Computed values

Mo₃CuTe₄ [#2], (001) slab, slab: large by r2SCAN -> meta-GGA (r2SCAN) adsorption energy for *H 0.43 eV, meta-GGA (r2SCAN) adsorption energy for *S 0.19 eV, r2SCAN-calculated ΔΔE_ads(H − S) 0.24 eV
Ga₂La₂SrO₇ [#40] by r2SCAN -> magnetic moment 0.00 μB per atom
V3P [P42/n] by r2SCAN -> bulk modulus B 214 GPa
Mg4Ta3Mo6Ga2C6 [C2/m] by r2SCAN -> enthalpy of formation -0.26 eV/atom
Ba7Bi8GeCl40 [P2] by HSEsol -> calculated fundamental gap including spin–orbit effects 2.38 eV, density 3.53 g/cm³, energy relative to competing phases 85 meV/atom
KNa2AuO2 [Ibam], (110) surface by r2SCAN -> surface formation energy 0.54 J/m2
NaSiB₃ [#166] by r2SCAN -> density 2.35 g/cm³, energy relative to competing phases -63 meV/atom, cohesive energy 5.02 eV/atom
NbSi₂P₄ [#194] by r2SCAN -> mean atomic volume 19.9 Å³/atom